DFT results

| crystal | space group | system | method | remark | result |
|---|---|---|---|---|---|
| BaBeGeO4 | Cm | at the lattice parameters of BaBeSiO4 | PBEsol | without LO-TO splitting | top optical phonon 915 cm-1 |
| NbW2MoB4 | Amm2 | - | PET-MAD-S 1.6 (machine-learned potential) | - | energy of formation -0.56 eV/atom |
| TaVGa2 | Pm | - | r2SCAN | - | volume 15.3 Å³/atom |
| Ca2LaLu | P4mm | - | PET-OMat-S (machine-learned potential) | - | shear modulus (Hill average) 11.93 GPa; Young's modulus (Hill average) 30.47 GPa; elastic constant C11 43.20 GPa; elastic constant C12 8.06 GPa; elastic constant C13 18.48 GPa; elastic constant C33 29.22 GPa |
| Br3F | Cmc2_1 | external pressure of 6 GPa | HSE06+D3 | - | volume 22.0 Å³/atom |
| LuSc3C2F4 | Cm | - | HSE06+D3(BJ) | - | energy of formation -2.61 eV/atom |
| Zr3Ti3Ga2P | P-62m | - | PBEsol+DMFT | - | largest lasting moment of a d shell in the paramagnet 0.150 μB; largest instantaneous moment of a d shell 1.632 μB; mass enhancement of the quasiparticles 1.115 |
| beta-Co2As2O7 | C2/m | at 5 GPa | HISS | - | largest spin moment on one atom 2.727 μB |
| Sr2AgMg | Amm2 | - | r2SCAN | - | volume 35.5 Å³/atom |
| B4N3P | Cm | (001)-plane biaxial strain: -0.5% | PET-MAD-S 1.6 (machine-learned potential) | - | volume 7.2 Å³/atom |
| ZrGa2In | P4/mmm | - | LDA | - | energy of formation -0.41 eV/atom |
| Ti3Zn2CuGa6 | C2/m | - | PBEsol | - | bulk modulus 123 GPa |
| ordered CsNa1.5Li0.5As | Pm | - | PBEsol | doubtful: the gap is so narrow that the bands may be inverted | mean electron mass 0.11 m_e |
| ordered Ba0.5Ca0.5WO4 | I-4m2 | - | r2SCAN+rVV10 | doubtful | hole mass (harmonic mean over directions) 2.225 m_e |
| MgIn2SnN4 | I-42m | - | r2SCAN+D3(BJ)-ATM | - | volume 14.7 Å³/atom |
| CaCu2Al3 | P6/mmm | - | vdW-DF2 | - | calculated band gap 0.00 eV |